Calculated properties

Within HSE06 hybrid DFT, free-standing 2H-MoS2 monolayer with an adsorbed Re atom is found to have a q at E_F = E_VBM + E_g/2 of 0.00 e, a highest stable charge state of 1 e and a stable charge state, min. of -1 e. free-standing 1T-SnSe2 monolayer with Sb at the Se site was studied in r2SCAN+rVV10, where its q at E_F = E_VBM + E_g/2 equals 1 e.